* Si vacancy with added 4 H near the interface of HfO2/SiO2 on Si(001), in the silicon, 3.0 Å away from interface 1 with SiO$_2$, top (001) face: r2SCAN (remark: one site in one model; a nearby site is lower; a lower state of another sort isn't counted; not checked against measurements) ΔE$_{pass}$ (molecular H$_2$ reference, E$_F$ at Si midgap, negative if exothermic) -3.19 eV
* protolysis reaction MoF$_5$(g) + (CH$_3$)$_3$CNH$_2$(g) → Mo((CH$_3$)$_3$CNH)F$_4$(g) + HF(g): PBE0-D3(BJ)//ωB97X-D3(BJ) (remark: the same calculation in ωB97M-V missed its lab check on transition metals' reaction enthalpies) enthalpy of reaction at 298 K -49.7 kJ/mol
* zinc-blende Si$_{0.5}$Ge$_{0.5}$ (No. 216), Ni$_{\mathrm{Si}}$, an ordered alloy, charge +1, spin 1/2, about C3v symmetry, nucleus: Si with 4 Ge at 2.39 to 2.41 Å, 3.94 Å from the atom with the most spin, mean of 3 alike: HSE06 (remark: sensitive to the k-mesh; the isotropic part lacks core polarization) weakest principal silicon-29 hyperfine coupling -13.3 MHz, ²⁹Si hyperfine parameter A$_2$ (principal values ordered by magnitude) -14.3 MHz, largest-magnitude principal value of the ²⁹Si hyperfine tensor -27.9 MHz
* ScI$_3$(ads) on (Al,Sc)-terminated Al$_3$Sc(111) with CH$_3$(ads) already present at 8.6 nm⁻², simulation cell of 1.16 nm² in the surface plane: optB88-vdW//rev-vdW-DF2 (remark: the same calculation in rev-vdW-DF2 missed its lab check on clean surfaces) adsorption energy E$_{ads}$ (negative = bound) -1.71 eV
* substitutional Mo on Al sites at the RuAl(110)/O-terminated α-quartz SiO$_2$(0001) coincidence interface, substituting for Al 2.8 Å from the interface plane, one solute atom per 1.26 nm², matched at 10:6 surface cells, rotated by 0°, SiO$_2$ strained by 1.1% and -1%: r2SCAN (remark: not checked against measurements; an idealized interface, with no sites tried inside the SiO2; the partner has distorted; may not be fully relaxed; the host has moments that may be an artifact; the interface was relaxed in a higher electronic state) segregation energy from substitutional solution in the RuAl bulk (negative when the solute is bound) 0.84 eV
* c-Si, In$_{\mathrm{Si}}$–Ni$_{\mathrm{i}}$ pair, charge 0, spin 1/2, about Cs symmetry, nucleus: Si with 4 Si at 2.34 to 2.36 Å, 4.51 Å from the atom with the most spin, mean of 2 alike: PBEsol on HSE06 geometries local spin population from Voronoi analysis 0.022 electrons
* pristine Co(0001), C atom (bonded to 3 C and Pt) of intact adsorbed Pt(MeCp)Me3, θ = 1.19 nm⁻²: r²SCAN ΔSCF on r²SCAN+rVV10 geometries (remark: its lab check passed, but had no case like this; at best metastable, as a reacted form is lower) E$_B$(C 1s) (E$_F$ = 0, calibrated to one experimental line) 285.16 eV
* oxidation by H$_2$O$_2$(aq) combined with F⁻ of the germanium-silicon bond in the Ge(OH)$_3$-SiH$_3$ cluster used to model SiGe, 3 additional explicit solvent waters, etchant standard state 1 mol/L, etchant pieces together from the start, non-lowest alternative, multistep oxidation: PBE0-D3(BJ)/SMD//B3LYP-D4 (remark: this method missed its lab check; ωB97M-V's barriers for Ge and SiGe are far above those from measured etch rates) Gibbs free energy barrier at 25 °C (largest rise from the reactants or any preceding minimum) 72.7 kJ/mol